Simulation summary

Compound, Space group, System, Functional, Remark, Result
IGZO, "P2/m, no. 10", "pair made of a substitutional N impurity at the O site and a substitutional Li impurity at the Zn site, Ga and Zn ordered in rows, charge +3, spin 1/2, on the O site with 2 Ga and 2 Zn at a mean 1.99 Å, about C1 symmetry, nucleus: N with 2 O at 1.32 to 1.38 Å and 1 Li at 1.86 Å, part of the defect and with the most spin", r2SCAN on HSE06 geometries, in a test radical the isotropic part was over 25% off the all-electron value, a_iso(¹⁴N) 54.6 MHz; nitrogen-14 anisotropic hyperfine parameter (A∥ − a)/2 39.5 MHz
TaHCl4* + H* → TaCl4* + H2* on Al-terminated Al3Ta(110), -, -, r2SCAN+rVV10//rev-vdW-DF2, the same calculation in rev-vdW-DF2 missed its lab check; a lower minimum lies just before the saddle, barrier height from the separately adsorbed reactants 1.03 eV
amorphous phase of In-Ga-Zn-O with 2:1:1 cation stoichiometry, -, "O atom (bonded to 3 In and 1 Zn; to 3 In without the defect; 3.74 Å from the defect) at an O vacancy holding two H (charge 0; as two H on metals; the missing O was bonded to 1 In, 1 Ga and 2 Zn; nearest metals In at 1.9 Å, Ga at 2.0 Å, Zn at 2.1 Å, Zn at 2.2 Å and Zn at 3.6 Å)", LAK on r2SCAN geometries, such values missed their lab check; a learned potential made the glass, ¹⁷O quadrupolar coupling constant C_Q 3.78 MHz
gas-phase ion-pair dissociation e⁻ + WHCl2 → WCl2⁺ + H⁻ + e⁻, -, -, B2GP-PLYP-D3(BJ)//ωB97X-D3(BJ), not checked against measurements, thermochemical reaction threshold ΔE(0 K) 10.35 eV